First-principles data

With r²SCAN+rVV10, we obtain for SSe$_2$Sr$_3$ [Immm, No. 71] a conduction-band effective mass of 0.40 m_e.